First-principles data

At the B2GP-PLYP-D3(BJ)//ωB97X-D3(BJ) level, gaseous InMe2(dmae) (name: (2-dimethylaminoethoxo)dimethylindium) (remark: not checked against measurements; the ion is at best metastable) shows an E(neutral) − E(anion) at the rearranged anion geometry of 1.51 eV.
At the TASK on r²SCAN geometries level, GaAs (F-43m) with Se replacing 1.56% of the As atoms (3.4×10²⁰ cm⁻³) (neutral dopants arranged periodically, fixed undoped r2SCAN cell, without spin-orbit interaction) (remark: not checked against measurements) shows a number of free electrons per dopant atom of 1.
According to DFT-r2SCAN, an O atom (bonded to 1 In, 1 Ga and 1 Zn; 2.77 Å from the defect) at interstitial H (charge -1; as a hydroxyl; nearest metals Zn at 2.3 Å, In at 2.5 Å, Zn at 2.5 Å, In at 2.6 Å and Ga at 2.7 Å) in amorphous In-Ga-Zn oxide (In:Ga:Zn = 2:1:2) (remark: such values missed their lab check; a learned potential made the glass; it may ionize in a larger cell; metals trap two of the electrons, and in HSE06 such forms are almost never as stable as charge +1; includes a lasting rearrangement of the glass) has a ¹⁷O quadrupolar coupling constant C_Q of 5.32 MHz and an EFG asymmetry parameter η of 0.41.
According to DD-RSH-CAM, a substitutional Si impurity at the Se site in 2H-WSe2 has a (0/−1) thermodynamic transition level above the valence band edge of 0.59 eV and a (0/−1) thermodynamic transition level below the conduction band edge of 0.92 eV.
According to PBEsol ΔSCF on r²SCAN+rVV10 geometries, a surface Mo atom (bonded to O and 9 Mo, and to N and F of the adsorbate; 1.0 Å below the adsorbate-free surface's top heavy atom) beside reacted NF3 (split into N (on Mo) and 3 × F (on Mo)) on Mo(110) surface with a 1/2 ML (2×1) oxygen overlayer in threefold sites (at a coverage of 0.89/nm²) (remark: its lab check passed, but had no case like this; other products may be lower) has a Mo 3d5/2 BE (vs. EF, one-point calibration to experiment) of 228.38 eV and a XPS chemical shift of Mo 3d5/2 from the substrate component of 0.48 eV.
At the r²SCAN+rVV10 level, the reaction Si-O + H2O → Si-OH + H-O of one molecule with one Si-O bond in OSG network (SiCOH) of composition Si22C22O33H66 with as many CH3 groups as silicon atoms (for one 1.62 Å Si–O bond selected for low transition-state energy, attacked Si coordinated by 3 O and 1 C, leaving O by 2 Si, Si–O–Si angle 152°) (remark: not checked against measurements; the glass is a bond-switching model) shows a pre-reaction complex (PRC) formation energy from the free gas molecule and the empty glass host of -0.30 eV.
According to ωB97M-V//r²SCAN+rVV10, the reaction SiH3Cl → SiH3* + Cl* (opening one of the surface's Si-Si bonds) on Si(100)-(2×1), with one Cl on each dimer atom (1.18 nm² cell) (remark: r2SCAN+rVV10 missed its lab check on barriers) has a surface reaction barrier starting from the adsorbed state of 2.95 eV and an apparent activation energy relative to the separated reactants of 2.72 eV.
According to ωB97M-V//ωB97X-D3(BJ), the gas-phase dissociation AlMe3(C2H4)⁻ → AlMe2(C2H4) + CH3⁻ (remark: not checked against measurements) has an energy of dissociation at 0 K of 3.24 eV.
At the r²SCAN+rVV10 level, a near-interfacial O vacancy in the am-Al2O3/SnO(001) heterostructure (1.1 Å into the amorphous Al2O3 from interface 1, total charge +1, reaction: H in the O vacancy → the vacancy + H on a nearby anion) (remark: one path at one site in one model; not checked against measurements) shows a forward activation energy of 2.13 eV, a reverse barrier of 1.46 eV and an EFS − EIS of 0.67 eV.
At the RPBE//rev-vdW-DF2 level, the TaN(10-11) surface reaction (CH3)3CNH2* → (CH3)3CNH* + H* (ε phase, N-terminated slab) (remark: not checked against measurements) shows a reaction energy at infinite separation of the adsorbed species of -0.76 eV.
According to scalar-relativistic LDA, an isolated system of one neutral palladium atom and one neutral barium atom (lowest state found, impact parameter b = 0, vs. Ecm) (remark: not checked against measurements) has a distance of closest approach r0 at E = 1 eV of 1.830 angstrom, a distance of closest approach r0 at E = 3 eV of 1.768 angstrom, a distance of closest approach r0 at E = 10 eV of 1.634 angstrom, a distance of closest approach r0 at E = 30 eV of 1.447 angstrom, a distance of closest approach r0 at E = 100 eV of 1.203 angstrom and a distance of closest approach r0 at E = 300 eV of 0.975 angstrom.
According to DFT-r2SCAN, Mg substituting for Co at the Σ11 (113)[1-10] symmetric tilt grain boundary in fluorite CoSi2 (one solute atom per 0.94 nm²) (remark: not checked against measurements) has a minimum segregation energy over all sites, relative to a substitutional site in bulk CoSi2 (negative if bound) of -2.34 eV.
At the HSE06 ΔSCF level, an Al atom (bonded to 3 O at 1.75 to 1.83 Å and 1 Al at 2.54 Å; 1.5 Å from the defect's centre; 3.1 Å into the amorphous Al2O3 from the interface at the N face (000-1) of Al0.25Ga0.75N) at an O vacancy (charge 0; 2.9 Å into the amorphous Al2O3 from the interface at the N face (000-1) of Al0.25Ga0.75N) in a stack of Al0.25Ga0.75N(0001)–Al2O3 interface structure (remark: atoms' shifts narrowly missed their lab check; one small model of the interface; the glass has partly ordered; the frozen core made Al's shifts 12% off in test molecules) shows a defect-induced shift in the Al 2p binding energy of the same atom of -0.76 eV.
At the DFT-r2SCAN level, an O atom (bonded to 4 Zn; 3.05 Å from the defect) at an O vacancy (charge +2; the missing O was bonded to 4 Zn; nearest metals Zn at 2.1 Å, Zn at 2.5 Å, Zn at 2.6 Å, Zn at 2.7 Å and Zn at 3.7 Å) in amorphous indium zinc oxide with an atomic In:Zn ratio of 1:5 (remark: such values missed their lab check; a learned potential made the glass; includes a lasting rearrangement of the glass) shows a ¹⁷O quadrupolar coupling constant C_Q of 1.97 MHz and an EFG asymmetry parameter η of 0.61.
According to r²SCAN+rVV10, SnCl4 bound to hydroxylated α-Al2O3(0001), areal density of bridging OH 15.3/nm² (intact molecule, surface coverage 0.73 nm^-2) (remark: a bond of the surface opens) has a shortest bond from adsorbate Sn to surface O of 2.06 angstrom, a minimum H-bond length, surface O-H···Cl (H···acceptor distance) of 2.19 angstrom and a maximum change in Sn–Cl bond length upon adsorption of 0.130 angstrom.
At the r²SCAN+rVV10 level, the reaction triazole → C2H2N3* + H* (by N-H scission; triazole = 1,2,4-triazole) on bare (0001) face of ruthenium (1.01 nm² surface unit cell) (remark: this method missed its lab check on barriers) shows a surface reaction barrier starting from the adsorbed state of 0.65 eV and an apparent activation energy relative to the separated reactants of -0.97 eV.